Calculated properties

RPBE//r2SCAN+rVV10 run on NiCl2(10-14) facet, reaction Ni(acac)* + Cl* → Ni vacancy + NiCl(acac)(g) at a top Ni atom (originally bonded to 5 Cl), 1.44 nm² cell (remark: not checked against measurements) finished: energy change on desorption of the etch product = 0.54 eV
optB88-vdW//rev-vdW-DF2 run on the reaction Ru(Me-amd)2(CO)2(g) + 1/2 SiH(CH3)3(g) → Ru(s) + 1/2 Si(CH3)3(N(C(CH3)(NCH3))(CH3))(g) + 2 CH3NHCHCH2(g) + 2 CO(g) + 1/2 N2(g), Me-amd: N,N'-dimethylacetamidinate (remark: this method missed its lab check, putting depositions too far uphill) finished: ΔE_el for the reaction = 2.57 eV, Gibbs free energy of reaction at 200 °C and 1 bar partial pressure of each gas = -0.05 eV, Gibbs free energy of reaction at 300 °C and 1 bar partial pressure of each gas = -0.56 eV, Gibbs free energy of reaction at 400 °C and 1 bar partial pressure of each gas = -1.06 eV
RPBE//rev-vdW-DF2 run on conversion of the SiHOC(CH3)(CHC(CH3)(O)) adsorbate to acetylacetonate and SiH adspecies at the Ru/Si-terminated (110) surface of the CsCl-type phase of RuSi, acac: acetylacetonate (remark: not checked against measurements) finished: reaction energy at infinite separation of the adsorbed species = 0.42 eV
HSE06 on r2SCAN geometries run on amorphous phase of In-Ga-Zn-O with 4:1:1 cation stoichiometry, 48 In atoms, defect-free, quenched sample 4 (remark: such values missed their lab check, which had only other elements; a learned potential made the glass) finished: mean absolute ¹¹⁵In quadrupolar coupling constant C_Q over all sites = 205 MHz, average absolute nuclear quadrupole coupling constant (C_Q) of ¹¹⁵In for the 18 sites with 5-fold oxygen coordination = 225 MHz, average absolute nuclear quadrupole coupling constant (C_Q) of ¹¹⁵In for the 28 sites with 6-fold oxygen coordination = 196 MHz